## scandium indium aluminum nitride (Sc2InAl3N6) (space group P-3m1), biaxial ε∥ = +0.8%, (0001) plane
PET-OMAD-S (machine-learned potential) results
V/N: 10 Å3/atom